| Formula | Symmetry | Functional | me* [mₑ] |
|---|---|---|---|
| tetragonal AgGa₃P₂Se₂ | P4̄m2 | DFT (LDA) | 0.07 |
| tetragonal AgHg₂ScSe₄ | I4̄2m | SOGGA | 0.16 |